Simulation summary

| crystal | space group | case | theory | result |
|---|---|---|---|---|
| Hf$_2$Nb$_2$CrN$_5$ | I4/mmm | - | PET-OMat-S (machine-learned potential) | atomic volume 11 Å³/atom |
| hexagonal ReB$_2$ | - | under uniaxial strain of +2% in the [1$\bar{1}$00] direction | DFT-PBEsol | ⟨ε$_⊥$⟩ -0.331 % |